According to PBEsol, monoclinic Zn6Cd4Se3STe6 [No. 8] has an E_mix (ref. Cd2Zn3S2Te3 and Cd2Zn3Se2Te3, both R3m) of 5.112 meV/atom.